WTi2VC4 (R3m) was studied in HSE06 hybrid DFT, where its theoretical band gap equals 0.00 eV.

Within HSE06+D3(BJ), Hf2TiSe4Te2 (P3m1) is found to have a theoretical band gap of 0.00 eV.